Task: estimate the GGA-PBEsol result for cubic Laves phase YAl2.
Answer: bulk modulus 85 GPa
In the lab, it shows a bulk modulus of 80 GPa.

Q: What does r²SCAN give for Mg4NbRh4Zn in Cmmm?
A: The bulk modulus is 97 GPa.

Q: What does r²SCAN give for monoclinic Mg2RuCl6 in #12?
A: The bulk modulus is 17 GPa.

Task: estimate the r²SCAN result for AlGeSbO6 in P42nm.
Answer: bulk modulus 235 GPa

Q: What does r²SCAN give for hexagonal Ti2AsTe in #187?
A: The bulk modulus is 85 GPa.

Q: What does r²SCAN+U give for tetragonal LiMg2AlV4O8 in #122?
A: The bulk modulus is 174 GPa.

Task: estimate the r²SCAN+rVV10 result for rhombohedral Cd3ZnO4 in #155.
Answer: bulk modulus 94 GPa

Task: estimate the r²SCAN+rVV10 result for Zn2GeTe4 in I-42m.
Answer: bulk modulus 35 GPa

Q: What does r²SCAN+U give for orthorhombic Fe2W2MoO12 in #60?
A: The bulk modulus is 36 GPa.

Task: estimate the r²SCAN result for rhombohedral CaSc2Zr10C8O8 in #166.
Answer: bulk modulus 113 GPa

Q: What does r²SCAN give for hexagonal Rh3Ir in #194?
A: The bulk modulus is 305 GPa.

Task: estimate the r²SCAN result for calcium ferrite-type CaAl2O4.
Answer: bulk modulus 205 GPa

Q: What does r²SCAN give for cubic Na3OI in #221?
A: The bulk modulus is 34 GPa.

Q: What does r²SCAN give for monoclinic Sc5Zr2B13 in #6?
A: The bulk modulus is 185 GPa.

Q: What does r²SCAN+rVV10 give for tetragonal Zn4BeS5 in #119?
A: The bulk modulus is 85 GPa.

Q: What does r²SCAN give for monoclinic LiAg3O4 in #14?
A: The bulk modulus is 73 GPa.

Q: What does r²SCAN+U+rVV10 give for CaNi2O5 in P-1?
A: The bulk modulus is 137 GPa.

Task: estimate the r²SCAN+rVV10 result for tetragonal NaGaTe2 in #140.
Answer: bulk modulus 27 GPa

Task: estimate the r²SCAN result for tetragonal Hf8CuAu3 in #123.
Answer: bulk modulus 139 GPa

Task: estimate the r²SCAN+rVV10 result for triclinic TeSe in #1.
Answer: bulk modulus 23 GPa

Task: estimate the r²SCAN result for rhombohedral Zr6O2N5 in #166.
Answer: bulk modulus 137 GPa

Task: estimate the r²SCAN+rVV10 result for RbPtBi in I4/mmm.
Answer: bulk modulus 31 GPa

Task: estimate the r²SCAN result for cubic ScVRu2 in #225.
Answer: bulk modulus 210 GPa

Q: What does r²SCAN+U give for K7Mo3O13 in P-1?
A: The bulk modulus is 25 GPa.

Q: What does r²SCAN+rVV10 give for Rb6PbBr8 in R-3?
A: The bulk modulus is 17 GPa.

Task: estimate the r²SCAN+rVV10 result for Pt8CuAg15 in Cm.
Answer: bulk modulus 161 GPa

Q: What does r²SCAN+U give for triclinic Cs6InGaNb8W8O48 in #1?
A: The bulk modulus is 100 GPa.

Task: estimate the r²SCAN+rVV10 result for CsAsS6 in Pmn21.
Answer: bulk modulus 12 GPa

Task: estimate the r²SCAN result for Mg2Si2AsP3 in C2.
Answer: bulk modulus 75 GPa

Task: estimate the r²SCAN+rVV10 result for rhombohedral RbNa6Zn8InF24 in #146.
Answer: bulk modulus 86 GPa

Q: What does r²SCAN give for rhombohedral Ca4N2Cl in #166?
A: The bulk modulus is 47 GPa.

Q: What does r²SCAN give for tetragonal Mn3Al in #139?
A: The bulk modulus is 101 GPa.